Computed values

We ran r2SCANh on the sodium copper iron oxide Na₄Cu₃FeO₈ [No. 10] and found that its V/N is 10.8 A^3/atom.